DFT results

formula  space group  theory  shortest distance between two atoms [Å]
IrCoGeSi  P2_1  DFT-r2SCAN  2.289
ordered BiSbSe1.5Te1.5  Cm  DFT-PBE  2.703
Ni3In2Bi2  C2/m  DFT-r2SCAN  2.596
InGaAlN3  Cm  DFT-PBEsol  1.884
GeSi2N4  P2_1/m  DFT-PBEsol  1.732
Ge3STe2  Cm  DFT-PBEsol  2.497
Ti5NbN6  C2/m  DFT-PBEsol  2.069
monoclinic AlNbO4  C2/m  DFT-PBE  1.800